DFT results

SiO2 on 4H-SiC(11-20), interstitial C (charge -2; 6.5 Å into the 4H-SiC from the interface; nearest its centre are C at 0.0 Å, C at 1.5 Å and Si at 1.7 Å) in a stack / PBEsol on HSE06 geometries (remark: atoms' shifts narrowly missed their lab check; one small model of the interface) / initial-state C 1s binding-energy shift caused by the defect (one atom 1.5 Å from the defect's centre) -1.58 eV / initial-state Si 2p binding-energy shift caused by the defect (one atom 1.7 Å from the defect's centre) -1.85 eV / initial-state Si 2p binding-energy shift caused by the defect (one atom 1.9 Å from the defect's centre) -0.99 eV / initial-state Si 2p binding-energy shift caused by the defect (one atom 2.1 Å from the defect's centre) -0.95 eV / initial-state Si 2p binding-energy shift caused by the defect (one atom 2.2 Å from the defect's centre) -0.94 eV / initial-state C 1s binding-energy shift caused by the defect (one atom 2.4 Å from the defect's centre) -1.37 eV
unsaturated Si bond on an Si atom bonded to one Ge, one O and one Si near the interface of HfO₂/SiO₂ on Si₀.₇₅Ge₀.₂₅(001) with the in-plane lattice constant of Si, 0.6 Å into the Si0.75Ge0.25 from interface 1, the upper (001) face of Si0.75Ge0.25 against SiO2, total charge 0, reaction: Si• + NH3 → Si-NH2 + H / DFT-r2SCAN (remark: one path at one site in one model; the bonds that change differ from those named; the released atom ends up bonded, not free; the products have a lower arrangement; not checked against measurements) / reverse barrier 0.24 eV